First-principles data

MgInGaTe₄ (#82)
functional: r²SCAN+SOC
undoped Seebeck coefficient at 900 K in the density-of-states scattering model: -39 uV/K